DFT results

With HSE06 ΔSCF, we obtain for a Si atom (bonded to 4 C at 1.81 to 1.90 Å; bonded to the added C; 5.8 Å into the 4H-SiC from the interface at the Si face (0001) of 4H-SiC) at interstitial C (charge -2; 6.6 Å into the 4H-SiC from the interface at the Si face (0001) of 4H-SiC) in a stack of SiO₂ on 4H-SiC(0001) and (000-1) (remark: atoms' shifts narrowly missed their lab check; one small model of the interface; the frozen core made Si's shifts 12% too large in test molecules) a change in the same atom's Si 2p binding energy on introducing the defect of -1.09 eV.